{"formula": "Au₂Ga₂Y(100) slab", "sg": "P4/nmm, no. 129", "case": "6.4 Å thick film", "xc": "r²SCAN+SOC", "vacuum work function [eV]": 4.34}
{"formula": "Br₆CsPbTl", "sg": "P312, no. 149", "xc": "PBEsol", "C33 [GPa]": 8.32, "C44 [GPa]": 4.50, "Poisson's ratio νH in the Hill approximation": 0.370, "longitudinal wave speed cL in a polycrystal [km s⁻¹]": 1.743, "shear sound speed (polycrystalline) [km s⁻¹]": 0.791, "Debye temperature derived from elastic moduli [K]": 76.21}